Simulation summary

With rev-vdW-DF2, we obtain for an adlayer of MoCp on Mo/Si-terminated tetragonal MoSi2(110) (cell cross-section 1.61 nm^2) (remark: at best metastable in rev-vdW-DF2; a forced packing, past saturation; lies above a mixture of thinner and denser layers in rev-vdW-DF2) a work function at a coverage of 5.0 per nm² of 3.53 eV and a mean atoms-in-molecules (Bader) net charge per adsorbate at 5.0 per square nanometre of 0.03 e. With r2SCAN+rVV10, we obtain for bis(ethylbenzene)molybdenum adsorbed on a full inhibitor layer of bis(dimethylamino)dimethylsilane (bound by SiMe2(NMe2)2 → SiC4H12N* + C2H6N*; 1.1 per nm²), less one molecule per cell, on bare TiN(100) surface (simulation cell cross-section 1.78 nm²) a d_min(C_molecule–Ti_surface) of 2.38 Å, a d_min(H_molecule–Ti_surface) of 1.88 Å, a d_min(Mo_molecule–N_surface) of 2.17 Å, a height of the precursor Mo atom above the topmost heavy atom of the undisturbed layer of -0.8 Å and a Bader charge of the adsorbate of -0.29 e. With r2SCAN, we obtain for GaN (wurtzite), Y content 8.33% of cation sites ((0001) layer under equibiaxial strain of -2%, one Ga₄₄Y₄N₄₈ special quasi-random cell, domain-wall-free polarity inversion through the h-BN-like layered structure) (remark: the same calculation in r2SCAN+rVV10 missed its lab check; real films switch at far lower fields) an intrinsic coercive field from the maximum slope of the switching path, forward of 48.1 MV/cm and an intrinsic coercive field for backward switching, from the steepest slope of the energy path of 48.9 MV/cm. With rev-vdW-DF2 with HSE06 band edges, we obtain for a Ru-for-Ga substitution (RuGa) in monoclinic ordered Ga₀.₁₂₅Al₀.₈₇₅N (Cm) (chemically ordered alloy, elemental reservoirs (Δμi = 0 for all species)) (remark: not checked against measurements) an energy of defect formation with the Fermi level at the gap centre of 4.66 eV and a most stable charge state with the Fermi level at midgap of 1 e.